r2SCAN predicts that Ca4 O20 Si4 Sn1 Ti3 (space group #2) has a calculated bandgap energy of 3.6 eV.
r2SCAN predicts that Al2 La3 (space group #127) has a calculated bandgap energy of 0.0 eV.
HSE06 gives Cu2MnGaTe4 (space group I-42m) a calculated bandgap energy of 0.0 eV.
GW (G₀W₀@r2SCAN) gives CaF2 (space group Pnma) a calculated bandgap energy of 12.2 eV. Experimentally, CaF2 (Fm-3m) has a band gap of 11.6 eV.
r2SCAN predicts that Ce1 F8 Na1 Rb2 (space group #119) has a calculated bandgap energy of 0.1 eV.
HSE06 gives BaAu2F12 (space group P1) a calculated bandgap energy of 4.1 eV.
HSE06 predicts that Ce1 K2 O4 Y1 (space group #10) has a calculated bandgap energy of 2.7 eV.
HSE06 gives B2 O5 Sr2 (space group #14) a calculated bandgap energy of 6.1 eV.